Calculated properties

InB3AsPSb2 [No. 24] was studied in MACE-MPA-0 (machine-learned potential), where its modulus of rigidity (Hill average) equals 34.45 GPa, its Young's modulus E in the Hill approximation equals 91.94 GPa, its Poisson's ratio ν_H in the Hill approximation equals 0.335, its Vickers hardness (empirical model) equals 5.202 GPa, its polycrystalline P-wave velocity equals 5.060 km/s and its aggregate shear-wave velocity V_S equals 2.523 km/s.

BaTiP2 [No. 166] (at the lattice parameters of BaHfP2) was studied in PET-OMat-S (machine-learned potential), where its modulus of rigidity (Hill average) equals 34.07 GPa, its Young's modulus E in the Hill approximation equals 83.75 GPa, its C11 equals 89.44 GPa, its C12 equals 27.28 GPa, its C13 equals 30.99 GPa and its C33 equals 109.0 GPa.